First-principles data

reaction BF2(OH2)(g) → BF(OH2)(g) + F(g) by ωB97M-V//ωB97X-D3(BJ) (remark: not checked against measurements; a ligand is only loosely held, with no true bond) -> BDE at 0 K 4.90 eV
the gas-phase dissociation Ni(CO)3(thf) → Ni(CO)2(thf) + CO, thf: tetrahydrofuran by PBE0-D3(BJ)//ωB97X-D3(BJ) (remark: not checked against measurements) -> BDE at 0 K 1.10 eV
the gas-phase dissociation TeOF → TeF + O by B2GP-PLYP-D3(BJ)//ωB97X-D3(BJ) (remark: not checked against measurements) -> BDE at 0 K 3.85 eV
gas-phase dissociation Cu(OtBu) → Cu + OtBu by PBE0-D3(BJ)//ωB97X-D3(BJ) (remark: not checked against measurements) -> BDE at 0 K 2.42 eV
the gas-phase dissociation H2Se → SeH + H by PBE0-D3(BJ)//ωB97X-D3(BJ) (remark: not checked against measurements) -> BDE at 0 K 3.23 eV
gas-phase dissociation BMe2(NCO) → BMe2 + NCO by CCSD(T)//ωB97X-D3(BJ) (remark: not checked against measurements) -> BDE at 0 K 5.86 eV
gas-phase dissociation GeH3Ph → GeH2Ph + H by ωB97M-V//ωB97X-D3(BJ) (remark: not checked against measurements) -> BDE at 0 K 3.49 eV
gas-phase dissociation iPrCp → C5H4 (SMILES [C]1C=CC=C1) + iPr, parent molecule: isopropylcyclopentadienyl radical by ωB97M-V//ωB97X-D3(BJ) (remark: not checked against measurements) -> BDE at 0 K 4.36 eV
reaction TiF2(OH)2(g) → TiF(OH)2(g) + F(g) by PBE0-D3(BJ)//ωB97X-D3(BJ) (remark: not checked against measurements) -> BDE at 0 K 5.64 eV
VCl → V + Cl (gas phase) by r²SCAN-D4//ωB97X-D3(BJ) (remark: not checked against measurements; a ground state's spin is unsure) -> BDE at 0 K 4.94 eV
gas-phase dissociation Sn(allyl)Me3 → SnMe3 + allyl by r²SCAN-D4//ωB97X-D3(BJ) (remark: not checked against measurements) -> BDE at 0 K 2.01 eV
gas-phase dissociation SiMe2(vinyl) → SiMe(vinyl) + CH3 by B2GP-PLYP-D3(BJ)//ωB97X-D3(BJ) (remark: not checked against measurements) -> BDE at 0 K 2.60 eV
reaction CHFCl(g) → CHF(g) + Cl(g) by B2GP-PLYP-D3(BJ)//ωB97X-D3(BJ) (remark: not checked against measurements) -> BDE at 0 K 3.49 eV
gas-phase dissociation CH2FCHF → CHF=CHF + H, parent molecule: 1,2-difluoroethyl radical by r²SCAN-D4//ωB97X-D3(BJ) (remark: not checked against measurements) -> BDE at 0 K 1.78 eV
the gas-phase dissociation ZnCl(NMe2) → Zn(NMe2) + Cl by CCSD(T)//ωB97X-D3(BJ) (remark: not checked against measurements) -> BDE at 0 K 4.67 eV
reaction SnOBr2(g) → SnOBr(g) + Br(g) by B2GP-PLYP-D3(BJ)//ωB97X-D3(BJ) (remark: not checked against measurements) -> BDE at 0 K 2.47 eV
the gas-phase dissociation SiF3(NEt2) → SiF2(NEt2) + F by B2GP-PLYP-D3(BJ)//ωB97X-D3(BJ) (remark: not checked against measurements) -> BDE at 0 K 6.93 eV
gas-phase dissociation Hf(OMe)4(OH2) → Hf(OMe)4 + H2O by ωB97M-V//ωB97X-D3(BJ) (remark: not checked against measurements) -> BDE at 0 K 0.43 eV
reaction MoOF(g) → MoF(g) + O(g) by ωB97M-V//ωB97X-D3(BJ) (remark: not checked against measurements) -> BDE at 0 K 6.32 eV
the gas-phase dissociation Sc(OMe)3 → Sc(OMe)2 + OCH3 by r²SCAN-D4//ωB97X-D3(BJ) (remark: not checked against measurements) -> BDE at 0 K 4.68 eV
gas-phase dissociation Al(CH2Ph)Cl2 → Al(CH2Ph)Cl + Cl by PBE0-D3(BJ)//ωB97X-D3(BJ) (remark: not checked against measurements) -> BDE at 0 K 4.93 eV
the gas-phase dissociation MoEtCl4 → MoCl4 + C2H5 by ωB97M-V//ωB97X-D3(BJ) (remark: not checked against measurements) -> BDE at 0 K 0.88 eV
reaction PdOBr(g) → PdO(g) + Br(g) by B2GP-PLYP-D3(BJ)//ωB97X-D3(BJ) (remark: not checked against measurements) -> BDE at 0 K 2.58 eV
C3F6 → C2F3 + CF3 (gas phase), parent molecule: hexafluoropropene by r²SCAN-D4//ωB97X-D3(BJ) (remark: not checked against measurements) -> BDE at 0 K 4.37 eV